Calculated properties

Calculations on interstitial H in CuAu-ordered GaAlAs2 (an ordered alloy) with DD-RSH-CAM yield a distance from the H atom to its nearest neighbour, As (charge +1) of 1.53 Å and a distance from the H atom to its nearest neighbour, Al (charge -1) of 1.81 Å.

Calculations on interstitial H in cubic AlAs with r2SCAN yield a distance from the H atom to its nearest neighbour, As (charge +1) of 1.56 Å and a distance from the H atom to its nearest neighbour, Al (charge -1) of 1.84 Å.